According to LAK with a full core hole on r2SCAN geometries, the O atom (of those within 4 Å) whose 1s level changes most at an O vacancy (charge +2) in a-InGaO (In:Ga = 1:5) (remark: such values missed their lab check; a learned potential made the glass; some sites aren't minima in HSE06; most sites include a lasting rearrangement of the glass) has a shift of the centroid of the O K-edge absorption (relative to the same atom without the defect, mean over 38 sites) of -0.28 eV, a shift of the centroid of the O K-edge absorption (relative to the same atom without the defect, lowest of 38 sites) of -0.75 eV, a shift of the centroid of the O K-edge absorption (relative to the same atom without the defect, highest of 38 sites) of 0.24 eV, a scatter (1σ) of the shift of the centroid of the O K-edge absorption (over 38 sites) of 0.24 eV, a shift of the centroid of the O K-edge absorption (relative to the same atom without the defect, mean over the 4 sites where it's bonded to 2 Ga) of -0.51 eV and a shift of the centroid of the O K-edge absorption (relative to the same atom without the defect, mean over the 20 sites where it's bonded to 3 Ga) of -0.25 eV.
At the r2SCAN with half a core hole level, the O atom (of those within 4 Å) whose 1s level changes most at an O vacancy (charge 0) in a-InGaO (In:Ga = 1:2) (remark: such values missed their lab check; a learned potential made the glass; some sites may ionize in a larger cell; some sites include a lasting rearrangement of the glass) shows a shift of the centroid of the O K-edge absorption (relative to the same atom without the defect, mean over 33 sites) of -0.11 eV, a shift of the centroid of the O K-edge absorption (relative to the same atom without the defect, lowest of 33 sites) of -0.81 eV, a shift of the centroid of the O K-edge absorption (relative to the same atom without the defect, highest of 33 sites) of 0.49 eV, a scatter (1σ) of the shift of the centroid of the O K-edge absorption (over 33 sites) of 0.27 eV, a shift of the centroid of the O K-edge absorption (relative to the same atom without the defect, mean over the 4 sites where it's bonded to 3 Ga) of -0.13 eV and a shift of the centroid of the O K-edge absorption (relative to the same atom without the defect, mean over the 9 sites where it's bonded to 2 In and 1 Ga) of 0.04 eV.
At the r2SCAN with half a core hole level, the O atom (of those within 4 Å) whose 1s level changes most at an O vacancy (charge +2) in amorphous In-Ga-Zn-O (In:Ga:Zn = 1:3:6) (remark: such values missed their lab check; a learned potential made the glass; some sites aren't minima in HSE06; most sites include a lasting rearrangement of the glass) shows a shift of the centroid of the O K-edge absorption (relative to the same atom without the defect, mean over 37 sites) of -0.11 eV, a shift of the centroid of the O K-edge absorption (relative to the same atom without the defect, lowest of 37 sites) of -0.76 eV, a shift of the centroid of the O K-edge absorption (relative to the same atom without the defect, highest of 37 sites) of 0.38 eV, a scatter (1σ) of the shift of the centroid of the O K-edge absorption (over 37 sites) of 0.27 eV, a shift of the centroid of the O K-edge absorption (relative to the same atom without the defect, mean over the 4 sites where it's bonded to 2 Ga and 1 Zn) of -0.07 eV and a shift of the centroid of the O K-edge absorption (relative to the same atom without the defect, mean over the 3 sites where it's bonded to 2 Ga and 2 Zn) of -0.46 eV.